{"formula": "BaSrNi4Zn6", "sg": "Amm2", "xc": "r²SCAN", "density of states within about 0.4 eV of the Fermi level [states/eV per atom]": 0.532, "energy of mixing from SrNi2Zn3 and BaNi2Zn3 in the Cmcm structure [meV/atom]": 5.072}
{"formula": "MgSc4Zr", "sg": "#123", "xc": "AM05", "density of states within about 0.4 eV of the Fermi level [states/eV per atom]": 1.503}
{"formula": "Sr2Ti2Bi2OF2", "sg": "I4/mmm", "case": "(100) surface, 4.1 Å film", "xc": "GGA-PBEsol", "ionization potential [eV]": 3.32}
{"formula": "IrRh (110) surface", "sg": "#59", "case": "6.6 Å thin film", "xc": "HSE", "remark": "doubtful: it includes the strain energy of another functional's geometry", "surface energy [J/m2]": 2.49}
{"formula": "Co4HfV", "sg": "#216", "case": "Sc_Hf, 1/4 substitution", "xc": "DFT-LDA", "density of states within about 0.4 eV of the Fermi level [states/eV per atom]": 1.633, "largest spin moment on one atom [μB]": 0.001}
{"formula": "Pd4Si3Sr2Zn", "sg": "#115", "case": "Sb_Si (4-fold site), 1/12 substitution", "xc": "HSE", "density of states within about 0.4 eV of the Fermi level [states/eV per atom]": 0.375}
{"formula": "BiTi7", "sg": "#139", "case": "Sc_Ti (next to 4 Bi and 8 Ti), 1/28 substitution", "xc": "r²SCAN", "density of states within about 0.4 eV of the Fermi level [states/eV per atom]": 1.183}
{"formula": "CaZrV2O8", "sg": "I-4m2", "case": "(100) surface, 7.0 Å film", "xc": "r²SCAN", "surface energy [J/m2]": 0.52}
{"formula": "Sc2SeTe", "sg": "#166", "case": "neutral Se_i, 28-atom supercell, elemental reference states", "xc": "r²SCAN", "formation energy [eV]": 2.21}
{"formula": "Al12Ni", "sg": "#204", "case": "neutral v_Ni, periodic cell with 52 atoms", "xc": "rev-vdW-DF2", "density of states within about 0.4 eV of the Fermi level [states/eV per atom]": 0.396}
{"formula": "Hf4MgZr5 (101) surface", "sg": "#123", "case": "9.3 Å thin film", "xc": "DFT-LDA", "calculated band gap [eV]": 0.00}
{"formula": "Ca4Mg", "sg": "P-421c", "xc": "HSE", "density of states within about 0.2 eV of the Fermi level [states/eV per atom]": 0.865}
{"formula": "Se2Te2TiZr", "sg": "#10", "case": "free-standing 2D crystal, 1-layer slab", "xc": "rVV10", "cleavage energy [J/m2]": 0.42}
{"formula": "In2Mg5Sn2", "case": "film with its surfaces parallel to the (001) planes, film thickness ~12 Å, plane indexed on the ordered lattice, Al replacing the outermost In atoms", "xc": "GGA-PBEsol", "remark": "doubtful", "density of states within about 0.2 eV of the Fermi level [states/eV per atom]": 0.379}
{"formula": "Ga4P3Sb", "sg": "#121", "case": "neutral v_P (site 1 of 2), periodic cell with 32 atoms", "xc": "r²SCAN", "mean outward shift of the defect site's first shell of neighbours [Å]": -0.115, "largest shift of a host atom [Å]": 0.724}
{"formula": "Sc3RuRh2Ga3", "sg": "P-62m", "case": "neutral Ga-on-Rh antisite, 27-atom cell, from the pure elements", "xc": "GGA-PBEsol", "formation energy [eV]": 0.41}
{"formula": "Al2NP", "sg": "#156", "case": "neutral v_N (site 1 of 2), periodic cell with 32 atoms", "xc": "WC", "remark": "doubtful: the moment doesn't fit the electron count, so bands are partly filled on this k-mesh", "net spin moment of the cell [μB]": 0.556, "largest spin moment on one atom [μB]": 0.019}
{"formula": "PPd6Sb2", "sg": "#157", "case": "neutral v_Pd (11-fold site), 27-atom supercell, elemental reference states", "xc": "OFR2", "remark": "doubtful: it includes the strain energy of another functional's geometry", "formation energy [eV]": 0.39}
{"formula": "Sn3Sr5", "sg": "#69", "case": "neutral v_Sr (5-fold site), periodic cell with 32 atoms", "xc": "BEEF-vdW", "largest spin moment on one atom [μB]": 0.128}
{"formula": "Ca2MgS3", "sg": "Immm", "xc": "PET-OMat-S+D3(BJ) (machine-learned potential)", "shear modulus (Hill average) [GPa]": 43.96, "Young's modulus (Hill average) [GPa]": 107.9, "Poisson's ratio (Hill average)": 0.227, "longitudinal speed of sound in a polycrystal [km/s]": 6.809, "transverse speed of sound in a polycrystal [km/s]": 4.045, "elastic Debye temperature [K]": 485.9}
{"formula": "CrN4TaW2", "sg": "#1", "case": "neutral v_W (site 1 of 2), 32-atom supercell, elemental reference states", "xc": "HSE", "remark": "doubtful: it includes the strain energy of another functional's geometry", "formation energy [eV]": 1.18}
{"formula": "As4TiZr3", "sg": "#156", "xc": "GGA-PBEsol", "elastic constant C33 [GPa]": 216.0, "elastic constant C44 [GPa]": 121.7, "Poisson's ratio (Hill average)": 0.265, "longitudinal speed of sound in a polycrystal [km/s]": 5.777, "transverse speed of sound in a polycrystal [km/s]": 3.265, "elastic Debye temperature [K]": 404.6}
{"formula": "B5P2AsSb2", "sg": "Imm2", "xc": "OFR2", "electron effective mass [m_e]": 0.39}
{"formula": "Al4Cu2Nb3", "sg": "#12", "xc": "SG4", "volume [Å³/atom]": 15.2}